First-principles data

alpha-cobalt sulfate | r2SCAN | net magnetic moment 0.0 μB per atom
In3GaP4 (I-42m, no. 121) | r2SCAN | net magnetic moment 0.0 μB per atom
CaZrV2O8 (I-4m2, no. 119) | HSE06 | net magnetic moment 0.0 μB per atom
TaSb3O7 (P-1, no. 2) | r²SCAN+rVV10 | net magnetic moment 0.0 μB per atom
FeZn2 (Cmcm, no. 63) | r2SCAN | net magnetic moment 0.8 μB per atom
CdPb7 (Fm-3m, no. 225) | r2SCAN | net magnetic moment 0.0 μB per atom
AgZnInSe3 (I-42d) | HSE06 | net magnetic moment 0.0 μB per atom
EuTm2O4 (Pnma, no. 62) | r2SCAN (remark: 4f moments left out; the magnetic order is undecided) | net magnetic moment 0.0 μB per atom
Ca14CuHgO16 (Pmmm, no. 47) | r²SCAN+U | net magnetic moment 0.0 μB per atom
Nd4ZnS3 (I4/mmm) | r2SCAN (remark: 4f moments left out) | net magnetic moment 0.0 μB per atom
ScPtGe (Pnma, no. 62) | r2SCAN | net magnetic moment 0.0 μB per atom
GaS2 (P-1) | r²SCAN+rVV10 | net magnetic moment 0.0 μB per atom
Sm2(CN2)3 (C2/m, no. 12) | r2SCAN (remark: 4f moments left out) | net magnetic moment 0.0 μB per atom
Ba3Zn2Sb4 (C2/m, no. 12) | r2SCAN | net magnetic moment 0.0 μB per atom
MgNiMn3O8 (R-3m) | r²SCAN+U | net magnetic moment 0.5 μB per atom
Fe3PaO8 (Cmmm, no. 65) | r²SCAN+U (remark: the magnetic order is undecided) | net magnetic moment 0.2 μB per atom
CdIn3AsTe4 (P1, no. 1) | HSE06 | net magnetic moment 0.0 μB per atom
aluminum vanadate (AlVO4) (Cmcm, no. 63) | r2SCAN | net magnetic moment 0.0 μB per atom
BaCuO2(O2) (P-1) | r²SCAN+U | net magnetic moment 0.0 μB per atom
Li3HoSb2 (P-3m1, no. 164) | optB86b-vdW (remark: 4f moments left out) | net magnetic moment 0.0 μB per atom
GaCrO3 (C2/c, no. 15) | r2SCAN | net magnetic moment 0.0 μB per atom
CdZnSeS (R3m, no. 160) | HSE06+D3 | net magnetic moment 0.0 μB per atom
InGaS3 (P6_1, no. 169) | r²SCAN+rVV10 | net magnetic moment 0.0 μB per atom
La3O3Se (R-3, no. 148) | r²SCAN+rVV10 | net magnetic moment 0.0 μB per atom